Q: What does r2SCAN with semicore states give for an O atom (bonded to 2 Ga and 1 Zn at 1.81 to 1.97 Å) in amorphous Ga-Zn oxide (Ga:Zn = 5:1) (defect-free, quenched sample 2) (remark: such values missed their lab check; a learned potential made the glass)?
A: The NQCC C_Q for ¹⁷O is 5.19 MHz.

Task: estimate the r2SCAN result for an O atom (bonded to 2 In and 1 Zn; to 3 In and 1 Zn without the defect; 3.14 Å from the defect) at interstitial H (charge -1; as H on metal; nearest metals Zn at 1.6 Å, In at 2.1 Å, Zn at 2.5 Å, Ga at 2.5 Å and Zn at 3.2 Å) in a-InGaZnO (In:Ga:Zn = 2:1:2) (remark: such values missed their lab check; a learned potential made the glass; usually not the lowest form at this charge; includes a lasting rearrangement of the glass).
Answer: NQCC C_Q for ¹⁷O 4.41 MHz and asymmetry η_Q of the quadrupole coupling tensor 0.75

Task: estimate the HSE06 on r2SCAN geometries result for an O atom (bonded to 3 Ga; 3.24 Å from the defect) at an O vacancy holding one H (charge -1; as H on metal; the missing O was bonded to 1 In, 1 Ga and 2 Zn; nearest metals Zn at 1.4 Å, Ga at 1.6 Å, Zn at 2.3 Å, In at 2.4 Å and Ga at 3.4 Å) in a-InGaZnO (In:Ga:Zn = 1:3:2) (remark: such values missed their lab check; a learned potential made the glass; it may ionize in a larger cell; metals trap two of the electrons, and in HSE06 such forms are almost never as stable as charge +1).
Answer: NQCC C_Q for ¹⁷O 5.67 MHz

Q: What does LAK on r2SCAN geometries give for an O atom (bonded to 1 In, 1 Ga and 1 Zn; 2.73 Å from the defect) at an O vacancy (charge +2; the missing O was bonded to 2 In, 1 Ga and 1 Zn; nearest metals Ga at 2.1 Å, In at 2.2 Å, In at 2.7 Å, Zn at 2.9 Å and Ga at 3.1 Å) in InGaZnO4 (amorphous, low density, 4.75 g/cm³) (remark: such values missed their lab check; a learned potential made the glass; includes a lasting rearrangement of the glass)?
A: The NQCC C_Q for ¹⁷O is 4.79 MHz.